hybrid DFT (HSE06) run on PtNi3Zn4 in Pmmm, No. 47, neutral point defect H_i, 32-atom cell, chemical potentials of the pure elements (remark: doubtful: it includes the strain energy of another functional's geometry) finished: E_form = 0.41 eV
r²SCAN+D3(BJ)-ATM run on Ti4RhPd(110) slab in P4/mmm, No. 123, 8.6 Å thin film finished: surface energy σ = 2.41 J m-2
TASK run on CdI2-type HfTe2 finished: near-Fermi-level density of states (DOS, window half-width ≈ 0.4 eV) = 0.083 states/eV per atom
DFT (LDA) run on TiNb(110) slab in Pm-3m, No. 221, 13.7 Å thin film finished: work function Φ = 4.18 eV
hybrid DFT (HSE06) run on Cs2KIrH6 in Fm-3m, No. 225 finished: V/N = 17.4 Å^3/atom
hybrid DFT (HSE06) run on CaIrP in P213, No. 198, point defect Au_Ir, sublattice concentration 1/8 finished: substitution energy E_sub = 1.04 eV
DFT (r2SCAN) run on Sr2SiO4(001) slab in Fddd, No. 70, 12.9 Å thin film finished: ionization potential = 6.02 eV
r²SCAN+SOC run on TaIr4Al5 in P4/mmm, No. 123 (remark: doubtful: it includes the strain energy of another functional's geometry) finished: formation energy from the elements = -0.87 eV atom⁻¹